Simulation summary

AgPtRu6 (No. 123) / SevenNet-0 (machine-learned potential) / ΔEf 0.3 eV/atom
fluorite-type tin dioxide / TPSS (remark: doubtful: it includes the strain energy of another functional's geometry) / ΔEf -1.5 eV/atom; vs measured: SnO2 (tetragonal, P42/mnm): formation enthalpy -577.6 kJ/mol, or -1.995 eV/atom (298.15 K)